Calculated properties

formula  case  method  remark  ¹⁷O quadrupolar coupling constant C_Q [MHz]
amorphous InGaZnO₄ with a low mass density of 4.75 g cm⁻³  O atom (bonded to 2 In, 1 Ga and 1 Zn; 2.84 Å from the defect) at an O vacancy (charge 0; the missing O was bonded to 2 Ga and 1 Zn; nearest metals Ga at 2.1 Å, Ga at 2.4 Å, Zn at 2.6 Å, In at 3.6 Å and In at 3.6 Å)  LAK on r2SCAN geometries  such values missed their lab check; a learned potential made the glass  4.03